Calculated properties

Zn2SiSeS3 in P1, #1 by r2SCAN → me* 0.26 m_e
MgRa2SeO6 in Fm-3m, #225 by MGGAC → me* 0.31 m_e